We ran r²SCAN+rVV10 on TiMnRuGa(110) (F-43m) and found that its specific surface energy is 2.16 J m⁻².
We ran DFT-r2SCAN on TaRu3B(210) (Pm-3m) and found that its specific surface energy is 2.78 J m⁻².
When C38-type manganese aluminum germanide(001) is calculated with DFT-r2SCAN, the specific surface energy is 1.27 J m⁻².
We ran DFT-r2SCAN on Mn4RuIr2Ga(114) (I-4m2) and found that its specific surface energy is 1.80 J m⁻².
We ran DFT-r2SCAN on the (111) surface of thortveitite (Sc2Si2O7) (C2/m) and found that its specific surface energy is 1.25 J m⁻².
When Zr7N8(001) (Cmcm) is calculated with DFT-r2SCAN, the specific surface energy is 1.54 J m⁻².
When TaNbO4(011) (P2_1) is calculated with DFT-r2SCAN (remark: may be polar), the specific surface energy is 1.26 J m⁻².
When the (100) surface of Cu3MnCr4O12 (Im-3) is calculated with DFT-r2SCAN, the specific surface energy is 1.36 J m⁻².
When the (110) surface of CaMgRe2O6 (Pmc21) is calculated with DFT-r2SCAN, the specific surface energy is 1.30 J m⁻².
When the (100) surface of Mo4CH2 (Pbam) is calculated with DFT-PBEsol, the specific surface energy is 2.92 J m⁻².
When chalcopyrite-type zinc germanium diphosphide(100) is calculated with DFT-r2SCAN, the specific surface energy is 0.98 J m⁻².
When Cs5Au6(112) (P4/mmm) is calculated with DFT-r2SCAN, the specific surface energy is 0.20 J m⁻².
We ran DFT-r2SCAN on Nb2W3Mo4(01-12) (P-3m1) and found that its specific surface energy is 3.59 J m⁻².
When the (100) surface of SmGdCrNiSi4 (Pmmn) is calculated with DFT-r2SCAN, the specific surface energy is 1.65 J m⁻².
We ran DFT-r2SCAN on Co3MoN4(110) (Pmn2_1) and found that its specific surface energy is 1.23 J m⁻².
When TaMnFe3Ge(10-13) (P6_3mc) is calculated with r²SCAN+rVV10, the specific surface energy is 2.77 J m⁻².
When MnRhGa(0001) (P3m1) is calculated with DFT-r2SCAN, the specific surface energy is 1.45 J m⁻².
We ran DFT-r2SCAN on V6Fe12Ga5Ge(001) (Cmmm) and found that its specific surface energy is 2.32 J m⁻².
We ran DFT-r2SCAN on TiNb5C4(11-1) (C2/m) and found that its specific surface energy is 2.65 J m⁻².
We ran DFT-PBEsol on Co2Be(312) (I4/mcm) and found that its specific surface energy is 2.95 J m⁻².
We ran r²SCAN+rVV10 on the (10-11) surface of Cs6O(NO3)(N3)3 (R-3c) and found that its specific surface energy is 0.15 J m⁻².
When the (331) surface of Co3Zn (Fm-3m) is calculated with DFT-r2SCAN, the specific surface energy is 2.20 J m⁻².
When hexagonal FeInO3(11-20) is calculated with r²SCAN+U+rVV10, the specific surface energy is 1.60 J m⁻².
When Li2InGaSe4(101) (I-4) is calculated with r²SCAN+rVV10, the specific surface energy is 0.58 J m⁻².
We ran DFT-r2SCAN on the (331) surface of Sr2Ru2O7 (Fd-3m) and found that its specific surface energy is 1.06 J m⁻².
When La4Mn3AlSi4B12(110) (C222) is calculated with DFT-r2SCAN, the specific surface energy is 1.53 J m⁻².
When the (010) surface of SrMg2Se4 (Immm) is calculated with r²SCAN+rVV10, the specific surface energy is 0.41 J m⁻².
We ran DFT-r2SCAN on Hf2ZrNi9(0001) (R-3m) (no spin) and found that its specific surface energy is 2.26 J m⁻².
When the (100) surface of Ag4TeO5 (C2/c) is calculated with DFT-r2SCAN, the specific surface energy is 0.52 J m⁻².
When CoZn2Sn(212) (P4_2/mnm) (no spin) is calculated with r²SCAN+rVV10, the specific surface energy is 1.34 J m⁻².
When LiTaNb2N4(100) (Pnnm) is calculated with DFT-r2SCAN, the specific surface energy is 2.36 J m⁻².
We ran DFT-r2SCAN on CeHSe(110) (I4_1md) and found that its specific surface energy is 0.93 J m⁻².